Computed values

1. (10-10) Hf₂Fe₃Sn surface (space group P6₃/mmc), 4.4 Å thin film: PBEsol+DMFT largest long-lived d-shell local moment in the paramagnetic state 2.150 Bohr magnetons, maximum equal-time d-shell moment 2.446 Bohr magnetons
2. Fe₃Te₈ (space group R-3): PBEsol+DMFT largest long-lived d-shell local moment in the paramagnetic state 1.077 Bohr magnetons, maximum equal-time d-shell moment 1.916 Bohr magnetons